When inward diffusion of O at hexagonal MoSi$_2$(10$\bar{1}$1) terminated by Si (most weakly bound O adatom at a coverage of 5.6 atoms/nm² (4 per cell), the rest remaining adsorbed, from its most stable surface site to its most stable subsurface site within 2.15 Å of the surface) is calculated with r²SCAN+rVV10 + harmonic transition-state theory on rescaled rev-vdW-DF2 geometries and vibrations (remark: not checked against measurements; rough, as the saddle is mainly a motion of other atoms; the saddle leads to a state with a displaced host atom), the log10 of the rate constant in s⁻¹ (200 °C) is -9.1, the log10 of the rate constant in s⁻¹ (300 °C) is -5.2 and the log10 of the rate constant in s⁻¹ (400 °C) is -2.5. When hydrogen in-diffusion at Ru(10$\bar{1}$1) (H at 1.5 at./nm², from its strongest binding site up to 2.15 Å under the surface to its strongest 2.15 to 4.3 Å under it, uncorrected for tunneling) is calculated with r²SCAN+rVV10 + harmonic transition-state theory on rescaled rev-vdW-DF2 geometries and vibrations (remark: the same calculation in rev-vdW-DF2 missed its lab check), the log10 of the rate constant in s⁻¹ (200 °C) is 8.2, the log10 of the rate constant in s⁻¹ (300 °C) is 9.1 and the log10 of the rate constant in s⁻¹ (400 °C) is 9.7.